DFT results

formula & symmetry & system & lab value & functional & result \\
\hline
CuNb2O6 & P21/c & - & CuNb2O6 (phase not stated): density 5.6 g/cm³ & DFT (r2SCAN) & ρ 5.55 g cm⁻³; formation energy ΔEcp relative to the most competing phases 31 meV per atom; atomization energy per atom 6.14 eV atom⁻¹ \\
LiCoV2O7 & No. 5 & - & - & r2SCAN+U & average volume per atom 11 Å^3/atom \\
Sc3Ni2CuGa3 & P-62m & no spin & - & DFT (r2SCAN) & enthalpy of formation -0.6 eV atom⁻¹ \\
W2O5Cl2 & C2/c & - & - & r2SCAN+rVV10 & ρ 5.43 g cm⁻³; formation energy ΔEcp relative to the most competing phases 10 meV per atom; atomization energy per atom 5.78 eV atom⁻¹ \\
Ba2SrNb2O8 & No. 166 & - & - & DFT (r2SCAN) & calculated minimum direct energy gap 5.18 eV \\
Cr3O5 & No. 2 & - & - & r2SCAN+U & maximum on-site magnetic moment 2.32 μB; net magnetization 0.00 T; energy advantage of parallel spin alignment over the best alternative arrangement -6.6 meV per magnetic atom \\
RhTe6Cl3 & No. 167 & - & - & r2SCAN+D4 & ρ 5.51 g cm⁻³; formation energy ΔEcp relative to the most competing phases -21 meV per atom \\
CaHf3Se6Cl2 & No. 166 & - & - & r2SCAN+rVV10 & total magnetic moment per atom 0.0 μB per atom \\